* LiRuF₆ (R-3): r2SCAN and HSE06 static dielectric constant ε0 5.9
* cubic zinc indium sulfide: r²SCAN static dielectric constant ε0 13.0
* ZnGeTeO6 (P312): r²SCAN static dielectric constant ε0 12.7
* Sr₂Mg₂Sb₃ (C2/m): r2SCAN and r2SCAN+rVV10 static dielectric constant ε0 15.5
* Co₂B₂O₅ (cobalt pyroborate) (P-1): r2SCAN+U and HSE06 static dielectric constant ε0 7.8
* CaP2N4 (Cc): r²SCAN static dielectric constant ε0 11.2
* BeCdSn₂As₄ (I-42m): r2SCAN and r2SCAN+rVV10 static dielectric constant ε0 15.9
* Hg₂CdO₂(SeO₄) (P-1): r²SCAN static dielectric constant ε0 9.1